Simulation summary

Formula & Symmetry & System & Method & Remark & Result \\
\hline
tetragonal HfTiAg & #107 & - & DFT-PBEsol & - & energy of formation -0.09 eV/atom \\
Hf6NO & R-3 & at 3 GPa & SevenNet-0 (machine-learned potential) & - & volume 17.2 Å³/atom \\
monoclinic K2N2Cl & #12 & - & PET-OMAD-S (machine-learned potential) & without LO-TO splitting & top optical phonon 1906 cm-1 \\
gamma-TiAl & #123 & -0.5% uniaxial strain along [001] & SCAN+rVV10 & - & volume 15.9 Å³/atom \\
monoclinic Fe3CoPt2 & #12 & - & DFT-PBEsol & - & density 13.57 g/cm³; mean distance to the nearest neighbour 2.565 Å; lattice constant a 8.202 Å; lattice constant b 3.713 Å; lattice constant c 5.211 Å; β of the conventional cell 108.0 ° \\
monoclinic Fe5Ni6Sn & #12 & - & MACE-MPA-0 (machine-learned potential) & - & energy of formation -0.03 eV/atom \\
tetragonal AgCuTeO4 & #82 & - & DFT (r2SCAN) & - & volume 15.0 Å³/atom \\
monoclinic MgVI4 & #10 & - & r²SCAN+D3(BJ) & doubtful & hole mass (harmonic mean over directions) 2.467 m_e \\
trigonal Co3CuAl6 & #156 & - & MACE-MPA-0 (machine-learned potential) & - & volume 13.9 Å³/atom \\
orthorhombic ordered MgSb0.5As1.5 & #36 & at 1 GPa & DFT (r2SCAN) & - & volume 27.0 Å³/atom \\
rhombohedral BaMgSn2O6 & #146 & - & hybrid DFT (HSE06) & doubtful: two programs disagree under PBEsol & hole mass (harmonic mean over directions) 2.618 m_e \\
NiSeBr & C2/m & - & rev-vdW-DF2 & - & volume 24.0 Å³/atom \\
hexagonal Ti2Rh2GaAl & #187 & - & LAK & doubtful: it includes the strain energy of another functional's geometry & energy of formation -0.75 eV/atom \\
orthorhombic Cu4Cd2HfSnS8 & #38 & +0.8% uniaxial strain along [100] & DFT-PBEsol & - & energy relative to the unstrained cell 0.245 meV/atom; uniaxial stress, positive in tension 0.559 GPa \\
tetragonal Ru4Pd5 & #139 & - & r²SCAN+rVV10 & - & volume 14.1 Å³/atom \\
Ca3ZrTiRuO9 & Amm2 & - & DFT (r2SCAN) & - & volume 12.3 Å³/atom \\
rhombohedral InGa2BP4 & #160 & - & DFT (r2SCAN) & - & elastic constant C33 215.1 GPa; elastic constant C44 46.94 GPa; Poisson's ratio (Hill average) 0.258; Vickers hardness (empirical estimate) 7.743 GPa; longitudinal speed of sound in a polycrystal 6.146 km/s; transverse speed of sound in a polycrystal 3.510 km/s \\
monoclinic CaBiSe2Br & #12 & - & MACE-MPA-0 (machine-learned potential) & without LO-TO splitting & top optical phonon 219 cm-1 \\
trigonal PbMnWO6 & #149 & - & vdW-DF-C09 & - & hole mass (harmonic mean over directions) 0.596 m_e; largest spin moment on one atom 2.677 μB \\
AgCu2GaS4 & Pmn21 & - & hybrid DFT (HSE06) & - & density of states within about 0.4 eV of the Fermi level 0.497 states/eV per atom \\
chalcopyrite CdSnP2 & - & -3% biaxial strain in the (001) plane & DFT (r2SCAN) & - & volume 24.8 Å³/atom \\
orthorhombic Cr2B & - & +3% uniaxial strain along [100] & DFT-PBEsol & doubtful: the average over energy may be far from the value at the Fermi level itself, and can even change the other way & density of states within about 0.4 eV of the Fermi level 0.823 states/eV per atom \\
Sr5Se2S2Te & Immm & - & DFT (LDA) & - & calculated smallest direct gap 2.321 eV \\
Mg2Zn3Se3Te2 & Cm & - & DFT-PBEsol & - & calculated smallest direct gap 1.339 eV \\
tetragonal V4MnRu & #123 & - & PET-MAD-S 1.6 (machine-learned potential) & - & volume 12.7 Å³/atom \\
monoclinic Pb4ZnTe5 & #12 & - & DFT (r2SCAN) & - & energy of formation -0.42 eV/atom \\
cubic NbIrCuAl & #216 & - & hybrid DFT (HSE06) & - & calculated band gap 0.57 eV \\
monoclinic LiBi4Sb3O14 & #15 & - & DFT-PBEsol & - & bulk modulus 133 GPa \\
monoclinic SbB3P3As & #8 & - & DFT (LDA) & - & calculated band gap 0.00 eV \\
K3TeO3F3 & R3 & +3% biaxial strain in the (0001) plane & SevenNet-l3i5+D3(BJ) (machine-learned potential) & - & energy relative to the unstrained cell 6.091 meV/atom; mean in-plane stress, positive in tension 1.839 GPa \\
Ca2NiAu3Ga4 & P-4m2 & +3.6% biaxial strain in the (100) plane & hybrid DFT (HSE06) & doubtful & density of states within about 0.2 eV of the Fermi level 0.388 states/eV per atom; energy relative to the unstrained cell 14.46 meV/atom \\
tetragonal AuAlSiSe4 & #82 & - & DFT (r2SCAN) & - & volume 24.2 Å³/atom \\